DFT results

Task: estimate the r2SCAN ΔSCF on r2SCAN+rVV10 geometries result for a C atom (bonded to H and 2 C; one of 5 alike) of intact adsorbed SiPh(OMe)3 on dehydrated a-SiO$_2$ surface carrying free OH groups (1.4 per nm²) alongside strained, exposed Si atoms (0.69 nm⁻² coverage) (remark: not checked against measurements; one small patch, and a learned potential made the glass; the surface is metastable, as it has a lower form; at best metastable, as a reacted form is lower).
Answer: core-level C 1s binding-energy shift (relative to C bonded to H and 2 C in gaseous SiPh(OMe)3, a mean over 5 such atoms) 0.74 eV, initial-state part of the C 1s shift (relative to C bonded to H and 2 C in gaseous SiPh(OMe)3, a mean over 5 such atoms) 1.25 eV and final-state (screening) part of the C 1s shift (relative to C bonded to H and 2 C in gaseous SiPh(OMe)3, a mean over 5 such atoms) -0.51 eV

Q: What does PBEsol ΔSCF on r2SCAN+rVV10 geometries give for a C atom (bonded to 3 H and C; one of 2 alike) of intact adsorbed AlMe2(OiPr) on clean monoclinic HfO$_2$(001) surface (0.95 nm⁻² coverage) (remark: not checked against measurements; the surface is metastable, as it has a lower form; at best metastable, as a reacted form is lower; a bond of the surface opens)?
A: The shift in carbon 1s binding energy from that of carbon bonded to 3 H and one C in gaseous dimethylaluminium isopropoxide is -0.21 eV.

Q: What does PBEsol ΔSCF on r2SCAN+rVV10 geometries give for a C atom (in C6H14NSi; bonded to 3 H and C; one of 4 alike) of reacted SiH3(NiPr2) (split into C6H14NSi (on Ru) and 3 × H (on Ru)) on pristine Ru(0001) (0.99 nm⁻² coverage) (remark: not checked against measurements; other products may be lower; the hole is probably overscreened in this small cell; a charge-transfer final state, so the main line may lie higher)?
A: The E$_B$(C 1s) + Φ(adsorbate-free surface) − E$_B$(C 1s, C bonded to 3 H and C in SiH$_3$(NiPr$_2$) gas) is -0.63 eV.

Task: estimate the RPBE ΔSCF on r2SCAN+rVV10 geometries result for a C atom (in CH3; bonded to 3 H, and to 3 Cu of the surface; one of 2 alike) of the adsorbed product of the step AlMe2* → AlMe* + Me* (earlier: AlMe3 monomer dissociates at its bond to Me) on bare Cu(111) (coverage 1.14 per nm²) (remark: not checked against measurements; the product may have lower forms).
Answer: ΔBE(C 1s) vs. C bonded to 3 H and Al in AlMe3(g) (adsorbate-free surface work function added) -1.04 eV

Task: estimate the r2SCAN ΔSCF on HSE06 geometries result for a C atom (bonded to 4 Si at 1.80 to 1.91 Å; 1.8 Å from the defect's centre; 0.3 Å into the 4H-SiC from the interface) at a Si dangling bond (backed by three C) (charge +1; 0.6 Å into the 4H-SiC from the interface) in a stack of SiO$_2$ film on (1-100)-oriented 4H-SiC (remark: atoms' shifts narrowly missed their lab check; one small model of the interface).
Answer: C 1s CLS vs. the mean BE inside defect-free 4H-SiC 1.19 eV

Q: What does PBEsol ΔSCF on r2SCAN+rVV10 geometries give for a C atom (bonded to 3 H and Si; one of 3 alike) of intact adsorbed SiMe3(OMe) on clean (101)-oriented anatase-type TiO$_2$ surface (0.86 nm⁻² coverage) (remark: not checked against measurements)?
A: The ΔE$_b$ C 1s relative to C bonded to 3 H and Si in (CH3)3SiOCH3 vapor is 0.16 eV.